Simulation summary

We ran DFT (PBEsol) on Cr4 Ga1 S8 Zn1 in F-43m, #216 and found that its current-weighted average electron MFP ⟨ℓ⟩ at 300 K is 7.4 nm and its net majority-spin polarisation of the electric current is -100 %.